Simulation summary

alpha-gallium nitride, magnesium–fluorine defect pair (Mg_Ga–F_N), charge 0, spin 1/2, about C1 symmetry, nucleus: Ga with 4 N at 1.94 to 1.95 Å, 3.15 Å from the atom with the most spin | PBEsol on HSE06 geometries (remark: this charge is never the stable one) | quadrupole coupling eQVzz/h of ⁶⁹Ga -3.64 MHz | net spin on the atom (in its Voronoi cell) 0.010 electrons